Relaxed structures from a DFT study of Hf on N's site in free-standing monolayer h-BN

They can include metastable forms and reference structures, such as a clean host or a free molecule. Learned potentials proposed many of the starting structures, and made any amorphous part.

A slab (B81HfN80, charge -2, net moment 1 μB), relaxed in r2SCAN+rVV10:
162
Lattice="22.4948 0 0 -11.2474 19.4811 0 0 0 16" pbc="T T F"
Hf 0.001 1.443 6.635
B 1.295 2.191 8.337
B 21.2 2.191 8.336
B 11.248 19.428 8.336
N 2.509 1.443 8.778
N 19.986 1.443 8.777
N -1.255 3.616 8.777
N 1.255 3.616 8.778
N -9.993 18.751 8.777
N 9.993 18.751 8.777
B 2.491 0.004 8.862
B 20.004 0.005 8.861
B 0 4.32 8.862
B 3.733 2.156 8.979
B 18.762 2.156 8.977
N 3.75 3.608 9.006
N 18.745 3.608 9.005
B -2.485 4.319 8.978
B 2.485 4.319 8.979
N 11.247 16.594 9.005
B -9.999 17.334 8.978
B 9.999 17.334 8.978
B 4.988 0.001 9.142
B 17.507 0.001 9.141
N 4.995 1.442 9.124
N 17.5 1.442 9.122
B 4.987 4.322 9.128
B 17.508 4.322 9.126
N -2.497 5.769 9.123
N 0 5.767 9.069
N 2.497 5.769 9.124
B -1.245 6.484 9.142
B 1.245 6.484 9.142
B 11.247 15.165 9.126
N -8.749 16.599 9.123
N 8.749 16.599 9.122
B -7.505 17.325 9.142
B 7.505 17.325 9.141
N -7.502 18.762 9.069
N 7.502 18.762 9.068
B 6.237 2.161 9.191
B 16.257 2.161 9.19
N 6.245 3.606 9.188
N 16.249 3.606 9.187
B 7.491 4.325 9.241
B 15.004 4.325 9.24
N 4.996 5.77 9.188
N 17.499 5.77 9.187
B -3.741 6.486 9.19
B 3.741 6.486 9.191
B 6.242 6.489 9.241
B 16.253 6.489 9.239
N -1.248 7.933 9.235
N 1.248 7.933 9.236
B 9.998 12.995 9.24
B 12.497 12.995 9.24
N 9.998 14.434 9.187
N 12.497 14.434 9.187
B -8.751 15.163 9.19
B 8.751 15.163 9.19
N -6.251 16.598 9.236
N 6.251 16.598 9.235
N -5.003 18.76 9.236
N 5.002 18.76 9.235
B 7.492 0 9.27
B 9.995 -0.001 9.322
B 12.499 -0.001 9.321
B 15.003 0 9.269
N 7.495 1.442 9.255
N 9.996 1.442 9.309
N 12.498 1.442 9.309
N 15 1.442 9.254
B 8.743 2.162 9.281
B 11.247 2.163 9.307
B 13.752 2.162 9.28
N 8.746 3.606 9.275
N 11.247 3.606 9.299
N 13.749 3.606 9.274
B 9.995 4.327 9.289
B 12.499 4.327 9.289
N 7.496 5.771 9.254
N 9.997 5.771 9.289
N 12.498 5.771 9.289
N 14.999 5.771 9.253
B 8.744 6.491 9.279
B 11.247 6.492 9.292
B 13.75 6.491 9.278
N -3.747 7.934 9.254
N 3.747 7.934 9.256
N 6.246 7.935 9.275
N 8.747 7.936 9.289
N 11.247 7.937 9.294
N 13.748 7.936 9.288
N 16.248 7.935 9.274
B -4.994 8.655 9.28
B -2.496 8.653 9.27
B 0 8.652 9.262
B 2.496 8.652 9.27
B 4.994 8.655 9.281
B 7.495 8.657 9.289
B 9.997 8.659 9.292
B 12.498 8.659 9.292
B 15 8.657 9.288
N -4.998 10.1 9.308
N -2.498 10.099 9.314
N 0 10.1 9.315
N 2.498 10.099 9.315
N 4.998 10.1 9.309
N 7.497 10.102 9.299
N 9.997 10.102 9.289
N 12.497 10.102 9.289
N 14.997 10.102 9.299
B -6.247 10.824 9.306
B -3.748 10.821 9.321
B -1.249 10.82 9.328
B 1.249 10.82 9.329
B 3.747 10.821 9.322
B 6.247 10.824 9.307
B 8.747 10.826 9.289
B 11.247 10.827 9.278
B 13.748 10.826 9.288
N -6.249 12.267 9.308
N -3.749 12.266 9.337
N 3.749 12.266 9.337
N 6.249 12.267 9.309
N 8.748 12.268 9.274
N 11.247 12.268 9.253
N 13.747 12.268 9.274
B -7.499 12.993 9.28
B -4.999 12.989 9.321
B -2.5 12.987 9.349
B 2.5 12.987 9.349
B 4.999 12.989 9.322
B 7.499 12.993 9.28
N -7.499 14.434 9.254
N -5 14.432 9.314
N 5 14.432 9.314
N 7.499 14.434 9.254
B -6.252 15.158 9.27
B -3.751 15.154 9.328
B 3.751 15.154 9.328
B 6.252 15.158 9.269
N -3.751 16.596 9.315
N 3.751 16.596 9.314
B -5.004 17.319 9.262
B -2.502 17.317 9.328
B 0 17.317 9.349
B 2.502 17.317 9.328
B 5.004 17.319 9.261
N -2.501 18.759 9.315
N 0 18.759 9.337
N 2.501 18.759 9.314
N -1.25 12.265 9.352
N 1.25 12.265 9.352
B 0 12.986 9.358
N -2.5 14.431 9.352
N 0 14.43 9.365
N 2.5 14.431 9.352
B -1.25 15.152 9.358
B 1.25 15.152 9.358
N -1.25 16.595 9.352
N 1.25 16.595 9.352

A slab (B81HfN80, charge -2, net moment 1 μB), relaxed in HSE06:
162
Lattice="22.4557 0 0 -11.2278 19.4472 0 0 0 16" pbc="T T F"
Hf -0.007 1.425 6.633
B 1.292 2.183 8.336
B 21.16 2.184 8.344
B 11.227 19.392 8.357
N 2.505 1.441 8.782
N 19.951 1.442 8.798
N -1.255 3.609 8.779
N 1.254 3.608 8.77
N -9.977 18.717 8.804
N 9.977 18.718 8.808
B 2.486 0.005 8.878
B 19.97 0.005 8.887
B 0 4.311 8.855
B 3.727 2.152 8.985
B 18.729 2.153 9.005
N 3.743 3.601 9.01
N 18.713 3.602 9.036
B -2.48 4.312 8.994
B 2.48 4.312 8.974
B -9.981 17.305 9.018
B 9.982 17.305 9.016
N 4.986 1.44 9.134
B 4.978 4.315 9.133
N -2.492 5.759 9.138
N 0 5.756 9.059
N 2.492 5.759 9.113
B -1.242 6.473 9.143
B 1.243 6.473 9.129
N 11.228 16.566 9.052
N -7.49 18.73 9.09
N 7.491 18.73 9.094
B 4.98 0.001 9.158
B 17.476 0.001 9.165
N 17.47 1.44 9.153
B 6.227 2.157 9.203
B 16.229 2.157 9.224
N 6.235 3.6 9.2
N 16.222 3.6 9.23
B 17.478 4.315 9.166
N 4.988 5.76 9.189
N 17.469 5.76 9.23
B -3.733 6.475 9.22
B 3.734 6.475 9.182
B 6.231 6.478 9.247
N -1.246 7.919 9.236
N 1.246 7.919 9.219
N 3.74 7.92 9.24
B 2.491 8.638 9.25
N 9.981 14.409 9.226
N 12.475 14.41 9.241
B -8.735 15.138 9.24
B 8.735 15.137 9.217
B 11.228 15.14 9.174
N -8.734 16.571 9.165
N 6.24 16.569 9.243
N 8.735 16.571 9.154
B -7.491 17.296 9.174
B 7.491 17.296 9.164
N 4.994 18.728 9.249
B 7.479 -0.001 9.283
B 9.979 -0.001 9.332
B 12.478 -0.002 9.332
B 14.977 -0.001 9.285
N 7.482 1.44 9.27
N 9.979 1.44 9.328
N 12.477 1.44 9.332
N 14.974 1.44 9.283
B 8.728 2.158 9.3
B 11.228 2.158 9.333
B 13.728 2.158 9.312
N 8.731 3.6 9.299
N 11.228 3.601 9.336
N 13.726 3.6 9.319
B 7.478 4.318 9.258
B 9.978 4.319 9.322
B 12.478 4.319 9.335
B 14.979 4.318 9.289
N 7.483 5.761 9.272
N 9.98 5.762 9.328
N 12.477 5.761 9.344
N 14.974 5.761 9.311
B 8.729 6.48 9.307
B 11.228 6.481 9.341
B 13.727 6.48 9.339
B 16.226 6.478 9.294
N -3.739 7.92 9.287
N 6.236 7.922 9.276
N 8.732 7.923 9.316
N 11.228 7.923 9.347
N 16.221 7.921 9.333
B -4.984 8.64 9.328
B -2.49 8.638 9.286
B 0 8.638 9.251
B 4.985 8.64 9.27
B 7.482 8.643 9.301
B 9.979 8.644 9.331
N -2.494 10.082 9.331
N 0 10.082 9.3
N 2.494 10.082 9.288
N 4.989 10.083 9.292
N 7.485 10.084 9.307
N 9.98 10.085 9.327
B -1.246 10.802 9.328
B 1.247 10.802 9.305
B 3.74 10.803 9.296
B 6.236 10.805 9.3
B 8.732 10.808 9.311
B 11.228 10.809 9.328
N -1.247 12.244 9.349
N 1.248 12.244 9.325
N 3.742 12.244 9.308
N 6.238 12.246 9.299
N 8.733 12.247 9.296
N 11.228 12.248 9.303
N 13.723 12.248 9.336
B -7.485 12.971 9.337
B 0 12.964 9.341
B 2.495 12.965 9.319
B 4.99 12.967 9.302
B 7.485 12.971 9.287
B 9.981 12.973 9.276
B 12.476 12.974 9.295
N -7.486 14.41 9.306
N -4.991 14.407 9.349
N 0 14.405 9.348
N 2.495 14.405 9.324
N 4.991 14.407 9.298
N 7.486 14.409 9.265
B -6.24 15.132 9.31
B -3.743 15.128 9.348
B 1.248 15.126 9.337
B 3.744 15.127 9.308
B 6.24 15.132 9.27
N -6.24 16.57 9.268
N -3.744 16.567 9.331
N -1.248 16.566 9.35
N 1.248 16.566 9.338
N 3.744 16.567 9.304
B -4.994 17.289 9.284
B -2.497 17.287 9.336
B 0 17.286 9.344
B 2.497 17.286 9.321
B 4.994 17.289 9.265
N -4.994 18.728 9.252
N -2.497 18.727 9.324
N 0 18.727 9.342
N 2.497 18.727 9.319
N 13.725 7.923 9.355
B 12.477 8.644 9.353
B 14.975 8.643 9.353
N -4.988 10.083 9.358
N 12.476 10.085 9.351
N 14.972 10.084 9.366
B -6.235 10.805 9.365
B -3.74 10.803 9.354
B 13.725 10.808 9.353
N -6.238 12.246 9.364
N -3.742 12.245 9.367
B -4.989 12.968 9.362
B -2.494 12.965 9.36
N -2.495 14.406 9.361
B -1.248 15.126 9.354

A slab (B81HfN80, net moment 1 μB), relaxed in r2SCAN+rVV10:
162
Lattice="22.4948 0 0 -11.2474 19.4811 0 0 0 16" pbc="T T F"
N -1.25 16.593 6.746
B 0 17.315 6.745
N 0 18.759 6.737
B 7.502 0.001 6.829
B 9.998 0.001 6.751
B 12.496 0 6.755
B 14.993 0 6.841
N 7.5 1.444 6.848
N 9.998 1.444 6.765
N 12.497 1.444 6.761
N 14.995 1.443 6.84
B 8.749 2.166 6.811
B 11.247 2.166 6.767
B 13.746 2.165 6.797
N 8.749 3.609 6.836
N 11.247 3.609 6.789
N 13.747 3.609 6.805
B 9.998 4.331 6.821
B 12.497 4.331 6.801
B 14.997 4.33 6.845
N 9.998 5.775 6.85
N 12.497 5.775 6.821
N 14.996 5.773 6.837
B 11.248 6.496 6.846
B 13.747 6.496 6.828
N 13.746 7.94 6.838
N 16.246 7.937 6.836
B -4.998 8.657 6.843
B 14.996 8.66 6.833
N -4.999 10.1 6.816
N -2.499 10.096 6.846
N 14.994 10.105 6.839
B -6.249 10.823 6.825
B -3.748 10.819 6.815
B -1.249 10.817 6.85
N -6.25 12.267 6.833
N -3.75 12.264 6.795
N -1.25 12.262 6.811
N 1.249 12.262 6.849
B -4.999 12.987 6.811
B -2.499 12.984 6.789
B 0 12.984 6.812
N -5 14.43 6.82
N -2.5 14.428 6.772
N 0 14.427 6.781
N 2.499 14.428 6.828
B -1.25 15.15 6.763
B 1.249 15.149 6.788
B -3.749 15.151 6.792
N -3.749 16.594 6.796
N 1.249 16.593 6.765
N 3.748 16.593 6.846
B -2.499 17.316 6.765
B 2.498 17.315 6.793
N -2.498 18.76 6.767
N 2.498 18.759 6.782
B 6.252 2.166 6.946
B 16.243 2.165 6.927
N 16.244 3.608 6.91
B 7.499 4.33 6.896
N 7.5 5.774 6.912
N 17.495 5.771 6.928
B 8.748 6.496 6.889
B 16.247 6.493 6.861
N -3.749 7.935 6.889
N 6.25 7.938 6.948
N 8.749 7.94 6.913
N 11.248 7.94 6.874
B -2.497 8.652 6.901
B 7.499 8.66 6.936
B 9.998 8.662 6.909
B 12.497 8.662 6.868
N 0 10.095 6.896
N 2.498 10.097 6.926
N 4.999 10.101 6.94
N 9.999 10.106 6.945
N 12.496 10.107 6.9
B 1.249 10.818 6.89
B 3.748 10.82 6.92
B 6.248 10.823 6.946
B 13.745 10.829 6.886
N 3.748 12.264 6.894
N 6.249 12.266 6.949
N 13.743 12.273 6.93
B -7.499 12.989 6.899
B 2.498 12.984 6.856
B 4.998 12.986 6.916
N -7.498 14.431 6.948
N 4.998 14.429 6.91
B -6.248 15.152 6.902
B 3.748 15.15 6.859
B -4.996 17.317 6.876
B 4.994 17.316 6.921
N -4.992 18.76 6.894
N 4.991 18.758 6.919
B 5.016 0.002 7.049
N 6.251 3.609 6.954
B 5.001 4.328 7.042
B 17.495 4.327 6.989
N 5.001 5.772 7.007
B -3.75 6.492 6.96
B 3.751 6.493 7.036
B 6.249 6.494 6.953
N -1.249 7.928 6.976
N 1.248 7.929 7.013
N 3.75 7.936 6.985
B 0 8.651 6.963
B 2.498 8.653 6.974
B 4.999 8.658 6.957
N 7.5 10.104 6.951
B 8.749 10.827 6.967
B 11.248 10.828 6.952
N 8.751 12.272 7.007
N 11.248 12.273 7.02
B 7.497 12.988 6.992
B 12.495 12.997 7.027
N 7.496 14.429 7.026
B 6.246 15.151 6.978
N -6.245 16.595 6.953
N 6.243 16.594 7.009
B 17.479 0.001 7.063
N 5.01 1.444 7.061
N 17.485 1.443 7.055
N -2.505 5.774 7.08
N 2.504 5.775 7.126
B -1.249 6.485 7.089
B 1.248 6.486 7.116
B 10 12.996 7.063
N 12.495 14.44 7.144
B -8.741 15.149 7.099
B 8.741 15.148 7.146
B -7.482 17.314 7.142
B 3.766 2.162 7.245
B 18.728 2.163 7.234
N 3.759 3.608 7.184
N 18.735 3.608 7.153
B 19.983 4.338 7.239
N -0.001 5.761 7.203
N 10.001 14.44 7.173
N -8.73 16.582 7.235
B 7.482 17.314 7.177
N -7.465 18.757 7.227
N 7.465 18.758 7.247
B 2.511 4.337 7.267
B 11.249 15.166 7.279
N 8.731 16.582 7.265
B -0.002 4.326 7.434
N -1.285 3.633 7.508
N 1.281 3.63 7.515
N 11.249 16.608 7.537
N 2.552 1.443 7.554
N 19.941 1.445 7.555
B -9.94 17.292 7.58
B 9.945 17.293 7.59
B -8.668 19.471 7.594
B 8.669 19.474 7.603
B 1.35 2.213 7.868
B 21.141 2.218 7.868
N -9.812 18.673 7.984
N 9.818 18.677 7.987
B -0.003 1.706 8.657
Hf 11.252 19.175 9.263

A slab (B81HfN80, net moment 1 μB), relaxed in HSE06:
162
Lattice="22.4557 0 0 -11.2278 19.4472 0 0 0 16" pbc="T T F"
B 9.981 0.001 6.729
B 12.475 0.001 6.731
N 9.981 1.442 6.735
N 12.475 1.442 6.738
B 11.228 2.163 6.737
N 0 14.402 6.749
B -1.247 15.123 6.748
B 1.248 15.123 6.745
N -1.247 16.564 6.729
N 1.248 16.565 6.728
B 0 17.286 6.719
N 0 18.727 6.713
B 7.489 0.001 6.821
B 14.967 0.001 6.826
N 7.487 1.441 6.827
N 14.969 1.442 6.835
B 8.733 2.162 6.777
B 13.723 2.162 6.784
N 8.733 3.603 6.787
N 11.228 3.604 6.752
N 13.723 3.603 6.796
B 7.485 4.323 6.842
B 9.98 4.324 6.771
B 12.476 4.324 6.777
N 7.486 5.764 6.84
N 9.981 5.765 6.79
N 12.475 5.765 6.796
B 8.733 6.485 6.817
B 11.228 6.486 6.801
B 13.723 6.485 6.828
N 8.734 7.927 6.834
N 11.228 7.927 6.831
N 13.722 7.926 6.845
B 9.981 8.648 6.848
B 1.247 10.799 6.847
B 3.742 10.801 6.843
N -3.742 12.242 6.827
N -1.247 12.24 6.804
N 1.248 12.24 6.799
N 3.743 12.242 6.816
B -4.99 12.964 6.85
B -2.494 12.962 6.8
B 0 12.961 6.782
B 2.495 12.962 6.792
B 4.99 12.964 6.84
N -2.495 14.403 6.775
N 2.496 14.403 6.769
N 4.991 14.405 6.844
B -3.742 15.124 6.807
B 3.743 15.125 6.802
N -3.742 16.565 6.804
N 3.742 16.565 6.802
B -2.494 17.286 6.758
B 2.495 17.286 6.758
N -2.494 18.727 6.754
N 2.494 18.727 6.757
B 6.242 2.162 6.928
B 16.214 2.162 6.938
N 6.24 3.602 6.918
N 16.215 3.602 6.93
B 14.971 4.323 6.855
N 14.97 5.764 6.855
B 6.237 6.482 6.881
B 16.219 6.482 6.897
N -3.743 7.922 6.937
N 3.743 7.922 6.923
N 6.238 7.924 6.864
N 16.217 7.924 6.88
B -4.99 8.642 6.892
B -2.493 8.637 6.936
B 2.493 8.637 6.926
B 4.99 8.642 6.878
B 7.486 8.646 6.852
B 12.475 8.648 6.854
B 14.97 8.646 6.864
N -4.99 10.083 6.868
N -2.494 10.079 6.876
N 0 10.078 6.881
N 2.494 10.079 6.865
N 4.991 10.083 6.854
N 7.487 10.088 6.867
N 9.981 10.089 6.891
N 12.475 10.089 6.896
N 14.969 10.088 6.877
B -6.238 10.805 6.872
B -3.741 10.801 6.855
B -1.247 10.799 6.853
B 6.238 10.805 6.861
B 8.734 10.81 6.9
B 11.228 10.81 6.928
B 13.722 10.81 6.908
N -6.238 12.246 6.879
N 6.239 12.246 6.869
B -7.485 12.966 6.937
B 7.485 12.966 6.929
N -4.99 14.405 6.852
B -6.236 15.126 6.934
B 6.236 15.126 6.929
B -4.986 17.287 6.891
B 4.987 17.287 6.891
N -4.983 18.727 6.902
N 4.983 18.727 6.906
B 4.992 4.32 7.008
B 17.464 4.32 7.021
N 4.992 5.762 6.954
N 17.464 5.762 6.969
B -3.744 6.482 7.003
B 3.744 6.482 6.99
N -1.246 7.915 6.998
N 1.247 7.915 6.993
B 0 8.636 6.959
N 8.736 12.252 6.951
N 11.228 12.252 7.007
N 13.72 12.252 6.959
B 9.982 12.974 7.035
B 12.473 12.974 7.038
N -7.484 14.405 6.984
N 7.484 14.406 6.978
N -6.233 16.566 6.979
N 6.233 16.566 6.978
B 5.009 0.001 7.062
B 17.447 0.002 7.066
N 5.003 1.441 7.063
N 17.453 1.441 7.071
N -2.501 5.766 7.115
N 2.501 5.765 7.106
B -1.246 6.475 7.114
B 1.247 6.474 7.109
B -8.726 15.122 7.124
B 8.726 15.122 7.121
N 3.755 3.602 7.173
N 18.701 3.602 7.182
N 0 5.751 7.217
N 9.983 14.415 7.158
N 12.473 14.415 7.16
B -7.468 17.284 7.166
B 7.468 17.284 7.166
B 3.763 2.159 7.251
B 18.693 2.159 7.258
B 2.508 4.331 7.26
B 19.948 4.331 7.266
B 11.228 15.14 7.285
N -8.714 16.552 7.257
N 8.714 16.552 7.257
N -7.45 18.725 7.25
N 7.45 18.725 7.253
B 0.001 4.318 7.449
N -1.282 3.626 7.527
N 1.283 3.627 7.524
N 2.554 1.443 7.576
N 19.903 1.442 7.58
N 11.228 16.578 7.55
B -9.923 17.26 7.598
B 9.923 17.26 7.599
B -8.65 19.438 7.619
B 8.65 19.438 7.622
B 1.356 2.216 7.884
B 21.102 2.216 7.886
N -9.792 18.637 8.01
N 9.793 18.636 8.012
B 0.001 1.691 8.66
Hf 11.229 19.13 9.287

A slab (B81HfN80, charge +2, net moment 1 μB), relaxed in HSE06:
162
Lattice="22.4557 0 0 -11.2278 19.4472 0 0 0 16" pbc="T T F"
Hf 0.001 0.805 7.007
B 21.075 2.243 8.11
N 19.909 1.469 8.423
N -1.29 3.626 8.364
B -0.029 4.326 8.494
B 19.921 0.045 8.59
B 1.312 2.138 8.56
B 18.652 2.196 8.618
N 1.217 3.55 8.562
N 18.683 3.621 8.637
B 19.915 4.354 8.577
N -0.01 5.743 8.611
N 10.029 18.799 8.621
B 2.495 4.309 8.677
N 2.484 5.736 8.692
N -2.512 5.771 8.687
B -1.261 6.488 8.677
B 1.242 6.476 8.681
N 1.244 7.907 8.733
B 8.74 15.126 8.746
N 8.754 16.593 8.697
B 7.486 17.296 8.73
B 9.995 17.278 8.688
N 7.497 18.75 8.699
B 17.447 0.017 8.756
N 2.516 1.418 8.75
N 17.446 1.455 8.75
B 3.785 2.166 8.804
B 16.19 2.178 8.837
N 3.737 3.589 8.753
N 16.202 3.612 8.845
B 4.999 4.325 8.815
B 17.433 4.344 8.774
N 4.985 5.755 8.798
N 17.451 5.774 8.82
B 3.741 6.475 8.754
B 6.239 6.484 8.838
B 18.693 6.498 8.786
N -3.749 7.927 8.836
N -1.251 7.916 8.75
N 3.738 7.91 8.767
N 6.234 7.92 8.825
B -2.5 8.645 8.817
B -0.002 8.64 8.763
B 2.494 8.638 8.764
B 4.989 8.64 8.798
B 7.484 8.644 8.847
N 0.002 10.076 8.811
N 2.496 10.075 8.791
N 4.99 10.08 8.799
N 7.484 10.085 8.828
B 1.25 10.8 8.817
B 3.744 10.801 8.801
B 6.238 10.803 8.809
B 8.732 10.803 8.838
N 1.253 12.241 8.849
N 3.748 12.244 8.815
N 6.243 12.249 8.799
N 8.735 12.25 8.809
B 2.5 12.964 8.842
B 4.994 12.966 8.807
B 7.488 12.966 8.792
B 9.981 12.959 8.813
N 5.001 14.412 8.809
N 7.497 14.418 8.767
N 9.986 14.413 8.773
B 3.748 15.128 8.844
B 6.243 15.13 8.784
B 11.234 15.108 8.796
N 6.254 16.581 8.777
N 11.238 16.577 8.76
B 4.991 17.294 8.82
N 4.995 18.737 8.821
B 5.025 -0.002 8.947
B 14.964 0.009 8.881
N 5.002 1.436 8.896
N 14.962 1.448 8.894
B 6.259 2.166 8.918
B 13.711 2.17 8.939
N 6.236 3.6 8.881
N 8.73 3.604 8.95
N 13.714 3.608 8.946
B 7.49 4.327 8.908
B 14.952 4.335 8.91
N 7.481 5.763 8.884
N 9.975 5.766 8.94
N 14.96 5.77 8.921
B 8.731 6.486 8.905
B 11.221 6.488 8.945
B 13.711 6.49 8.945
B 16.201 6.495 8.889
N 8.728 7.925 8.883
N 11.222 7.927 8.928
N 13.716 7.929 8.943
N 16.21 7.93 8.911
B 9.976 8.645 8.897
B 12.469 8.646 8.932
B 14.962 8.648 8.934
B 17.457 8.649 8.891
N -4.992 10.085 8.916
N -2.494 10.08 8.862
N 9.977 10.087 8.872
N 12.471 10.088 8.916
N 14.967 10.087 8.937
B -3.742 10.802 8.906
B -1.245 10.801 8.856
B 11.225 10.801 8.883
B 13.72 10.801 8.926
B 16.216 10.802 8.936
N -6.236 12.243 8.947
N -3.739 12.242 8.934
N -1.242 12.24 8.893
N 11.227 12.248 8.855
N 13.722 12.246 8.915
B -7.481 12.954 8.936
B -2.489 12.96 8.93
B 0.006 12.962 8.887
B 12.477 12.955 8.877
N -7.48 14.401 8.939
N 0.008 14.403 8.915
N 2.504 14.407 8.863
N 12.478 14.407 8.856
B -8.721 15.102 8.901
B 1.255 15.125 8.902
N -8.721 16.558 8.905
N 1.256 16.567 8.924
N 3.753 16.573 8.857
B 12.499 17.239 8.854
B 2.499 17.29 8.901
N -9.958 18.722 8.885
N -7.465 18.719 8.947
N 2.5 18.731 8.917
B -8.668 19.434 8.887
B 7.504 0.001 8.983
B 9.989 0.002 8.986
B 12.477 0.004 8.954
N 7.491 1.441 8.964
N 9.982 1.443 8.984
N 12.473 1.444 8.964
B 8.742 2.166 8.969
B 11.227 2.167 8.978
N 11.223 3.606 8.973
B 9.979 4.328 8.958
B 12.466 4.33 8.963
N 12.468 5.768 8.957
B -4.984 12.958 8.954
N -4.984 14.402 8.972
N -2.488 14.402 8.957
B -6.226 15.112 8.969
B -3.732 15.119 8.978
B -1.239 15.123 8.95
N -6.229 16.561 8.982
N -3.735 16.564 8.993
N -1.24 16.565 8.97
B -7.46 17.266 8.958
B -4.971 17.28 8.992
B -2.482 17.284 8.989
B 0.008 17.287 8.958
N -4.978 18.725 8.982
N -2.487 18.727 8.992
N 0.006 18.728 8.972
B -11.17 19.416 8.975

A slab (B81HfN80, charge +1), relaxed in HSE06:
162
Lattice="22.4557 0 0 -11.2278 19.4472 0 0 0 16" pbc="T T F"
Hf 0 0.942 6.844
B 1.389 2.185 8.13
B 21.066 2.179 8.137
N -1.271 3.594 8.396
N 1.272 3.597 8.397
B 0 4.309 8.436
N 2.561 1.449 8.539
N 19.895 1.447 8.563
B 2.511 4.325 8.646
B 19.945 4.323 8.638
N 0 5.741 8.607
B 2.542 0.023 8.678
B 19.913 0.022 8.718
N 3.761 3.609 8.748
N 18.695 3.608 8.748
N -2.499 5.756 8.721
N 2.499 5.757 8.742
B -1.248 6.474 8.699
B 1.248 6.474 8.713
N -9.98 18.749 8.673
N 9.978 18.748 8.707
B 3.791 2.176 8.751
B 18.666 2.175 8.771
B 18.709 6.483 8.822
N -1.246 7.912 8.784
N 1.247 7.912 8.805
B -2.494 8.639 8.844
B 0 8.637 8.825
N -8.733 16.575 8.821
N 11.227 16.578 8.797
B -9.973 17.275 8.764
B 9.972 17.275 8.797
N -7.477 18.735 8.831
B 11.226 19.441 8.782
B 5.011 0.009 8.913
N 5.012 1.446 8.91
N 17.445 1.447 8.945
B 5.004 4.332 8.889
B 17.451 4.331 8.878
N 4.995 5.767 8.914
N 17.461 5.767 8.882
B 3.746 6.483 8.859
N -3.743 7.921 8.855
N 3.742 7.92 8.908
N 16.217 7.927 8.946
B -4.991 8.644 8.909
B 2.494 8.638 8.887
N -4.99 10.084 8.924
N -2.494 10.079 8.894
N 0 10.076 8.898
N 2.494 10.078 8.946
B -6.237 10.805 8.946
B -3.741 10.802 8.925
B -1.247 10.8 8.922
N -6.238 12.248 8.946
N 13.722 12.251 8.949
B -7.484 12.965 8.938
B 12.476 12.965 8.939
N -7.486 14.411 8.917
N 9.981 14.414 8.923
N 12.475 14.413 8.889
B -8.73 15.124 8.877
B -6.234 15.126 8.942
B 8.73 15.124 8.938
B 11.228 15.122 8.872
N -6.238 16.572 8.937
N 8.733 16.575 8.881
B -7.475 17.289 8.868
B 7.476 17.29 8.939
N 7.477 18.736 8.889
B 17.446 0.009 8.967
B 6.258 2.17 8.995
B 16.199 2.171 9.017
N 6.245 3.608 8.985
N 16.211 3.608 8.985
B 7.492 4.33 9.049
B 14.963 4.33 9.04
N 7.488 5.768 9.043
N 14.968 5.769 9.015
B 6.242 6.489 8.992
B 13.72 6.489 9.046
B 16.213 6.489 8.951
N 6.238 7.927 9.006
N 13.722 7.929 9.022
B 4.99 8.644 8.975
B 7.486 8.648 9.039
B 12.475 8.648 9.035
B 14.969 8.648 8.981
N 4.99 10.084 9.004
N 7.486 10.089 9.037
N 9.981 10.09 9.035
N 12.475 10.09 9.008
N 14.97 10.089 8.967
B 1.247 10.8 8.95
B 3.741 10.801 8.997
B 6.237 10.805 9.029
B 8.733 10.807 9.031
B 11.228 10.807 9.008
B 13.723 10.807 8.977
N -3.742 12.244 8.956
N -1.247 12.241 8.977
N 1.247 12.24 9.008
N 3.742 12.243 9.035
N 6.238 12.248 9.037
N 8.734 12.251 9.009
N 11.228 12.252 8.972
B -4.988 12.965 8.958
B -2.494 12.963 8.986
B 0 12.962 9.018
B 2.494 12.962 9.045
B 4.989 12.964 9.048
B 7.484 12.966 9.019
B 9.98 12.966 8.972
N -4.991 14.408 8.971
N -2.495 14.405 9.024
N 7.487 14.411 9
B -3.74 15.126 9.011
B 6.235 15.127 9.032
N -3.742 16.568 9.033
N 6.239 16.573 9.022
B -4.983 17.289 8.991
N -4.984 18.731 8.995
B 7.495 0.005 9.06
B 9.983 0.003 9.138
B 14.962 0.006 9.106
N 7.494 1.445 9.067
N 9.983 1.444 9.145
N 14.963 1.446 9.097
B 8.741 2.168 9.11
B 13.716 2.168 9.124
N 8.736 3.607 9.103
N 11.228 3.607 9.14
N 13.72 3.608 9.103
B 9.983 4.329 9.12
B 12.473 4.329 9.116
N 9.981 5.769 9.102
N 12.475 5.769 9.091
B 8.735 6.489 9.073
B 11.228 6.489 9.09
N 8.733 7.929 9.062
N 11.228 7.93 9.065
B 9.981 8.648 9.058
N 0 14.403 9.066
N 2.496 14.404 9.084
N 4.992 14.408 9.064
B -1.247 15.124 9.066
B 1.247 15.124 9.096
B 3.741 15.126 9.088
N -1.247 16.566 9.101
N 1.248 16.566 9.129
N 3.743 16.568 9.105
B -2.492 17.288 9.082
B 0 17.287 9.132
B 2.492 17.288 9.131
B 4.985 17.29 9.067
N -2.493 18.729 9.103
N 2.493 18.729 9.143
N 4.986 18.731 9.058
B 12.473 0.004 9.156
N 12.473 1.445 9.156
B 11.228 2.167 9.152
N 0 18.728 9.153
